First-principles data

[HSE06] BaZrSb2O8 (P-3m1, trigonal): density = 4.593 g/cm³, mean distance to the nearest neighbour = 1.958 Å, lattice constant a = 5.813 Å, lattice constant c = 7.414 Å, mean distance from the Sb site to its 4 nearest neighbours = 1.859 Å